Calculated properties

| Crystal | System | Theory | Hirshfeld partial charge on the Ru atom of the first product [e] | Length of the newly formed O–H bond in the second product [Å] | Mayer bond order between the newly bonded O and H atoms in the second product | Hirshfeld charge of the oxygen atom in the second product [e] |
|---|---|---|---|---|---|---|
| gas-phase abstraction Ru(EtCp)(dmpd) + OH → Ru(cyclo[C(CHCH3)CHCHCHCH])(dmpd) + H2O | dmpd: 2,4-dimethylpentadienyl | ωB97X-D3(BJ) | 0.34 | 0.96 | 1.00 | -0.33 |